r²SCAN run on spinel cadmium aluminate finished: unit cell dimension a = 8.385 Å, ρ_calc = 5.190 g cm⁻³, mean nearest-neighbour distance = 1.965 Å, mean interatomic distance between oxygen and its 4 nearest neighbouring atoms = 1.983 Å
GGA-PBEsol run on Ta (Pm-3n) finished: DOS within ~0.2 eV of E_F = 0.989 states/eV per atom
GGA-PBE run on LaY₃O₆ (Cm), (010)-oriented surface, 5.5 Å film finished: CBM depth below vacuum = 1.36 eV
LDA run on W₂MoSi₆ (C2/m), (100)-oriented surface, 17.6 Å film finished: DOS within ~0.2 eV of E_F = 0.234 states/eV per atom
GGA-PBEsol run on Ba₂MgInSiGe (Cm) finished: mean interatomic distance between germanium and its 3 nearest neighbouring atoms = 2.661 Å, mean interatomic distance between silicon and its 3 nearest neighbouring atoms = 2.628 Å
r²SCAN run on HfIr3 (Pm-3m), Zr substituting for Hf, 1 in 8 finished: substitution energy E_sub = 0.26 eV
r²SCAN run on C15 CaPt₂ (Fd-3m), Au-on-Pt substitution (Au_{Pt}), 6.25% Au finished: unit cell dimension a = 7.678 Å, ⟨d⟩ from the doped site to its 6 NNs = 2.741 Å, lattice volume change on a per-atom basis = 0.696 %
GGA-PBE run on SnSiO₄ (I4₁/amd) finished: unit cell dimension a = 6.560 Å, lattice parameter c = 6.134 Å
RPBE run on CaCN2 (R-3m) finished: calculated widest DOS gap near the Fermi level E_F = 3.922 eV, calculated ε(lowest unoccupied) − ε(highest occupied) = 3.922 eV
r²SCAN run on In₂AlN₃ (Cm), Si-on-N substitution (Si_{N}) (site 2 of 6), 8.33% Si (remark: doubtful) finished: net spin magnetic moment per cell = 0.500 μB, maximum local spin moment = 0.089 μB
r²SCAN run on rock-salt thorium monoantimonide, (001)-oriented surface, 18.9 Å film finished: surface energy γ = 0.65 J/m2
GGA-PBEsol run on NaAgCl₂ (P3m1), Cd-on-Na substitution (Cd_{Na}) (site 2 of 3), 16.7% Cd (remark: doubtful) finished: net spin magnetic moment per cell = 0.190 μB, maximum local spin moment = 0.062 μB
GGA-PBEsol run on ThCr2Si2-type BaRh₂As₂, P-on-As substitution (P_{As}), 1 in 10 finished: substitution energy E_sub = -0.50 eV
WC run on bcc niobium, (001)-oriented surface, 4.9 Å film (remark: doubtful: it includes the strain energy of another functional's geometry) finished: surface energy γ = 2.46 J/m2 [experimental value: Nb (Im-3m): mean surface energy 2.1 J/m² (high temperature, printed temperature unit doubtful)]
HSE06@PBE run on SnGe₄SiN₈ (C2/m) finished: calculated widest DOS gap near the Fermi level E_F = 2.754 eV, calculated ε(lowest unoccupied) − ε(highest occupied) = 2.754 eV
LDA run on IrCoCuAl₃ (P4mm), Cd-on-Al substitution (Cd_{Al}) (next to 4 Cu and 4 Ir), 1 in 12 finished: DOS within ~0.4 eV of E_F = 0.337 states/eV per atom, net spin magnetic moment per cell = 0.012 μB, maximum local spin moment = 0.003 μB
GGA-PBE run on HfTi₃O₈ (C222), Nb-on-Ti substitution (Nb_{Ti}) (site 1 of 2), 1 in 9 (remark: doubtful) finished: net spin magnetic moment per cell = 0.000 μB, maximum local spin moment = 0.000 μB
SevenNet-0 (machine-learned potential) run on HfTi₂N₂O (I4mm) (remark: without LO-TO splitting) finished: highest-frequency Γ mode without LO–TO splitting = 572 cm⁻¹
Stillinger-Weber (force field) run on Zn6TeS2Se3 (C2), (100) surface, 17.9 Å film finished: surface energy γ = 1.00 J/m2
rSCAN run on Hf₅ZrN₄ (Pm) (remark: doubtful: it includes the strain energy of another functional's geometry) finished: mixing energy relative to Hf₃N₂ and Zr₃N₂ in the R-3m structure = 0.204 meV atom⁻¹
GGA-PBEsol run on SnGeSi₆ (P-42m), neutral vacancy on the Ge sublattice (V_{Ge}), 32-atom cell, from the pure elements finished: energy of formation = 2.48 eV
WC run on Cd₂SiGeAs₄ (I-4) finished: heat of formation = -0.07 eV atom⁻¹
GGA-PBEsol run on MnP-type tungsten phosphide (Pnma), (100)-oriented surface, 11.4 Å film finished: calculated bandgap energy = 0.00 eV [experimental value: bulk WP (B31, Pnma): band gap 0 eV (a metal, no gap)]
LDA run on TiTaGe₂Si₂ (F222) finished: DOS within ~0.2 eV of E_F = 0.273 states/eV per atom